Within DFT-r2SCAN, the Sc-Rh-Pt-Ag compound Sc4RhPt2Ag in R-3m, no. 166 is found to have a field gradient Vzz (Pt) of -1.65 ×10²¹ V/m² and a field gradient's asymmetry (Pt) of 0.00. amorphous Fe57B16Ti16Si11 was studied in DFT-r2SCAN (remark: a learned potential made the glass; the density missed its lab check), where its Young's modulus equals 159.451 GPa, its mean coordination by solid-angle shells equals 12.170 and its mean bond length by solid-angle shells equals 2.535 Å. Within r2SCAN+SOC, free holes in LaPdAs (lanthanum palladium arsenide) in P6_3/mmc, no. 194 (remark: The undoped crystal's own electrons and holes change the coefficient by 10 μV/K or more up to 10²⁰ per cm³ at 300 K, up to 10²⁰ at 600 K and up to 10²⁰ at 900 K, and the second set's often at heavier doping and lower temperature too. Those values, of which some even have their sign reversed, hang on the overlap, and on giving electrons and holes the same relaxation time. r2SCAN can close a real gap. HSE06 gives these bands no gap) is found to have a Seebeck coefficient at 600 K (doping 1e+19 per cm³) of 1 μV/K. Sb2TeS2 in R3m, no. 160 was studied in r2SCAN+SOC (remark: The undoped crystal's own electrons and holes change the coefficient by 10 μV/K or more up to 10¹⁸ per cm³ at 600 K and up to 10¹⁹ at 900 K, and the second set's often at heavier doping and lower temperature too. Those values hang on the gap, and on giving electrons and holes the same relaxation time. r2SCAN usually makes a gap too narrow. HSE06 gives these bands a gap of 0.70 eV), where its undoped Seebeck coefficient (a, 600 K) equals -3 μV/K and its undoped Seebeck coefficient (a, 900 K) equals 1 μV/K. Within r2SCAN+rVV10, the 193Ir Mössbauer parameters of TlIrBr6 (thallium iridium bromide) in C2/m, no. 12 is found to have a quadrupole splitting (Ir) of 2.12 mm/s, a field gradient Vzz (Ir) of 13.5 ×10²¹ V/m² and a field gradient's asymmetry (Ir) of 0.29. HfB2O5 in P2_1/c, no. 14 was studied in DFT-r2SCAN, where its electron polaron mass equals 7.0 m_e. Mn on Ga's site in Ag2Ga2Se3S in C2 (in the growth that favours it most) was studied in r2SCAN with HSE06 band edges (remark: further charges may be stable), where its formation energy with Fermi level at valence band top (charge -1) equals 1.20 eV. BaPtIO6 in P312, no. 149 was studied in DFT-r2SCAN, where its energy above hull equals 114 meV/atom, its cohesive energy equals 3.96 eV/atom, its density equals 6.38 g/cm³ and its formation energy with spin-orbit coupling equals -1.072 eV/atom. A niobium antisite on the gallium site (Nb_{Ga}) in GaNbO4 (gallium niobium oxide) in C2/m, no. 12 (in the growth that favours it most) was studied in r2SCAN with HSE06 band edges (remark: further charges may be stable), where its formation energy with Fermi level in mid gap equals -1.98 eV. InTiI4 (indium titanium iodide) in C2/m, no. 12 was studied in r2SCAN+U+rVV10 shifted to the HSE06 gap, where its direct absorption at 589 nm equals 23 per μm. Within DFT-r2SCAN, Ta6NbPt in Amm2 is found to have a field gradient's asymmetry (Nb) of 0.49, a field gradient Vzz (Pt) of -4.34 ×10²¹ V/m² and a field gradient's asymmetry (Pt) of 0.85. GeH on BiTeBr was studied in r2SCAN+rVV10 (remark: unreliable, as it has next to no gap), where its interface dipole equals 0.012 eV. A silicon-site vacancy (V_{Si}) in reidite (ZrSiO4) in I4_1/a, no. 88 was studied in DFT-HSE06 (remark: further charges may be stable), where its transition level above valence band (+3/+2) equals 0.29 eV, its transition level above valence band (+2/0) equals 1.64 eV and its transition level below conduction band (+2/0) equals 4.34 eV. Within HSE06+SOC, CB electrons in BiSb3Te6 in Cm, no. 8 is found to have a highest power factor over relaxation time (600 K) of 19 ×10¹⁰ W/(m K² s) and a highest power factor over relaxation time (900 K) of 33 ×10¹⁰ W/(m K² s). the Nb-Fe-Ga compound Nb2Fe3Ga in P6_3/mmc, no. 194 was studied in r2SCAN+SOC, where its orbital moments (spins along c, Nb) equals -0.002 μB, its orbital moments (spins along c, Fe) equals 0.049 μB and its orbital moments (spins along a, Fe) equals 0.052 μB. CrV2O6 (chromium vanadium oxide) in P-1, no. 2 was studied in r2SCAN+U, where its other spins edge below the valence band top equals 1.56 eV and its other spins edge above the conduction band bottom equals 0.23 eV. the Fe-Pd-Au compound Fe2PdAu in P4/mmm, no. 123 was studied in r2SCAN+SOC, where its orbital moments (spins along c, Fe) equals 0.064 μB, its orbital moments (spins along c, Pd) equals 0.022 μB, its orbital moments (spins along a, Fe) equals 0.052 μB and its orbital moments (spins along a, Pd) equals 0.023 μB. Within DFT-r2SCAN, the 193Ir Mössbauer parameters of Ba2Pt3IrO12 (barium platinum iridium oxide) in C2/m, no. 12 is found to have a quadrupole splitting (Ir) of -5.33 mm/s, a field gradient Vzz (Ir) of -33.9 ×10²¹ V/m² and a field gradient's asymmetry (Ir) of 0.35. The 197Au Mössbauer parameters of Au-Ga-Bi compound Au2Ga2Bi in I4/mmm, no. 139 was studied in DFT-r2SCAN, where its quadrupole splitting (Au) equals -1.55 mm/s, its field gradient Vzz (Au) equals -14.6 ×10²¹ V/m² and its field gradient's asymmetry (Au) equals 0.00. Within DFT-r2SCAN, Cs2Rb3OsO6 (cesium rubidium osmium oxide) in C2/m, no. 12 is found to have a quadrupole coupling size (Os) of 416 MHz and a highest NQR line (Os) of 208 MHz. Within DD-RSH-CAM, tellurium on a lattice site (Te_{Ge}) in diamond-cubic Ge (remark: further charges may be stable) is found to have a zero phonon line (hole capture at charge +1) of 0.47 eV, a relaxation energy (hole capture at charge +1) of 0.14 eV, a mean phonon energy (hole capture at charge +1) of 26 meV, an emission peak if radiative (hole capture at charge +1) of 0.34 eV and an emission width at 300 K (hole capture at charge +1) of 0.20 eV. Within DFT-r2SCAN, KLiHgS2 (potassium lithium mercury sulfide) in I-4m2, no. 119 is found to have a field gradient Vzz (Hg) of 2.76 ×10²¹ V/m², a field gradient's asymmetry (Hg) of 0.00, a quadrupole coupling size (Hg) of 25.8 MHz and a highest NQR line (Hg) of 12.9 MHz. NbVO4 (niobium vanadium oxide) in I4_1md, no. 109 was studied in GW (G0W0@r2SCAN), where its theoretical band gap equals 0.82 eV. thiospinel FeCr2S4 was studied in DFT-r2SCAN, where its cohesive energy equals 4.29 eV/atom and its density equals 3.86 g/cm³. When FeCr2S4 (Fd-3m) is measured, the density is 3.866 g/cm³ (daubréelite, X-ray density). Se2S in P2_1, no. 4 was studied in HSE06+SOC, where its undoped Seebeck coefficient (best conducting, 900 K) equals -378 μV/K and its undoped Seebeck coefficient (third, 900 K) equals 374 μV/K. the Pd-Au-Bi compound Pd3Au2Bi in Cmmm, no. 65 was studied in DFT-r2SCAN, where its field gradient Vzz (Au) equals -7.94 ×10²¹ V/m², its field gradient's asymmetry (Au) equals 0.26, its quadrupole coupling size (Au) equals 105 MHz and its highest NQR line (Au) equals 53.1 MHz. cubic Cs2AgInCl6 (on the r2SCAN+rVV10 structure) was studied in G0W0@r2SCAN, plus r2SCAN's shift by spin-orbit coupling, where its theoretical band gap equals 3.35 eV. a-Ge14Te46Se40 was studied in r2SCAN with HSE06's shift (remark: a learned potential made the glass; this method failed a lab check: Tauc gap, between like materials), where its theoretical Tauc gap equals 0.903 eV. Within DFT-r2SCAN, TbPaMoO6 (terbium protactinium molybdenum oxide) in P4_2nm, no. 102 (remark: 4f levels left out) is found to have a formation energy with spin-orbit coupling of -3.197 eV/atom. Within r2SCAN with HSE06 band edges, niobium at the titanium position (Nb_{Ti}) in Bi6Ti3TeO18 in P1, no. 1 (site 1a at 0.36 0.04 0.78, in the growth that favours it most) (remark: further charges may be stable) is found to have a formation energy with Fermi level in mid gap of -0.07 eV. Within DFT-r2SCAN, ZnMnS2 (zinc manganese sulfide) in P3m1, no. 156 is found to have a rms displacement along one axis at 0 K (Zn) of 0.049 Å, a rms displacement along one axis at 0 K (Mn) of 0.051 Å and a rms displacement along one axis at 0 K (S) of 0.052 Å. InCrTaO6 (indium chromium tantalum oxide) in P4_2nm, no. 102 was studied in r2SCAN+SOC, where its magnetic anisotropy constant equals -0.0012 MJ/m³ and its magnetic anisotropy energy equals -0.0008 meV per magnetic atom.